DFT results

Q: What does r2SCAN+U give for CaLaTiO4 (space group Aem2)?
A: The c-axis electron effective mass is 1.4 m0, the electron effective mass along [010] is 1.9 m0 and the conduction-band effective mass along a is 2.6 m0.

Task: estimate the r2SCAN+rVV10 result for In(NH3)2F3 (space group C2/m).
Answer: DOS effective mass md* of the conduction band 0.49 m0, effective density of states in the conduction band at 300 K 8.6e+18 per cm³, splitting between the lowest and second-lowest conduction bands 3.52 eV, hole eff. mass 2.1 m0, effective hole mass for density of states calculations 5.7 m0 and 300 K effective density of valence-band states NV 3.4e+20 per cm³

Task: estimate the r2SCAN meta-GGA result for SrNi4Si6 (space group I-42m).
Answer: E_f -0.3 eV/atom

Task: estimate the r2SCAN meta-GGA result for YAgAu2 (space group Pmmn).
Answer: Y 4d projected DOS at the Fermi level (states/eV per Y atom) 0.77, Ag 4d projected DOS at the Fermi level (states/eV per Ag atom) 0.029 and Au 5d projected DOS at the Fermi level (states/eV per Au atom) 0.053

Q: What does r2SCAN+U give for Sc2AlMoO6 (space group R3)?
A: The hole effective mass mh* in the (001) plane is 8.8 m0 and the c-axis hole effective mass is 4.3 m0.

Q: What does r2SCAN meta-GGA give for IrPtB (space group P21/m)?
A: The plasma frequency is 6.98 eV, the RMS Fermi velocity is 8.23 ×10⁵ m/s, the figure of merit ρ0λ is 8.78 ×10⁻¹⁶ Ω m², the minimum plasma energy ħω_p is 6.24 eV, the largest principal plasma frequency is 8.16 eV and the figure of merit ρλ along the optimal transport axis is 6.44 ×10⁻¹⁶ Ω m².

Q: What does r2SCAN meta-GGA give for Sr2TcO3N (space group Cmcm)?
A: The formation energy relative to the convex hull is 0.0 meV atom⁻¹, the cohesive energy is 5.51 eV/atom and the mass density is 5.76 g/cc.

Task: estimate the r2SCAN+rVV10 result for PbSeCl (space group C2/m).
Answer: shortest Se–Se distance 2.34 Å and nearest-neighbour Pb–Cl distance 2.97 Å

Task: estimate the r2SCAN+rVV10 result for Au3Ge2Bi2 (space group C2/m).
Answer: reflectance at 450 nm 61 %, reflectance at 550 nm 68 %, reflectance at 633 nm 71 % and reflectance at 650 nm 72 %

Q: What does r2SCAN meta-GGA give for UPtAl (space group P-62m)?
A: The mean atoms-in-molecules (AIM) charge on U is 1.47 e, the mean atoms-in-molecules (AIM) charge on Pt is -2.79 e and the mean atoms-in-molecules (AIM) charge on Al is 1.32 e.

Q: What does r2SCAN meta-GGA give for Sc8CuGa2 (space group C2/m)?
A: The main component Vzz of the EFG tensor at Cu is -1.50 ×10²¹ V/m², the asymmetry parameter η of the Cu EFG tensor is 0.45, the absolute value of eQV_zz/h at the copper nucleus is 8.01 MHz, the highest nuclear quadrupole resonance frequency of copper is 4.13 MHz, the main component Vzz of the EFG tensor at Ga is 3.54 ×10²¹ V/m² and the asymmetry parameter η of the Ga EFG tensor is 0.84.

Q: What does r2SCAN meta-GGA give for germanium(IV) oxide (GeO2) (space group Fddd)?
A: The number of electrons in occupied 4s states per Ge atom is 0.5, the germanium 4s band centre (filled states only, valence band top at zero) is -7.58 eV, the number of electrons in occupied 4p states per Ge atom is 0.9, the germanium 4p band centre (filled states only, valence band top at zero) is -3.87 eV, the number of electrons in occupied 2p states per O atom is 5.1 and the oxygen 2p band centre (filled states only, valence band top at zero) is -1.87 eV.